Calculated properties

Calculations on Ir4 Rh1 in #166 with r2SCAN yield a mean Bader basin volume (Rh) of 13.3 Å³ and a mean Bader basin volume (Ir) of 14.3 Å³.